Computed values

At the PBEsol level, In$_{4}$GaP$_{2}$Sb$_{3}$ [C2] shows a formation energy of 0.1 eV/atom.

According to PBEsol, inverse Heusler Mn$_{2}$CoSi has a formation energy of -0.4 eV/atom.

At the PET-OMat-S (machine-learned potential) level, NaScTe$_{2}$ [R$\bar{3}$m] shows a formation energy of -1.2 eV/atom.

According to PET-OMat-S (machine-learned potential), AgNi8In3 [R3m] has a formation energy of 0.0 eV/atom.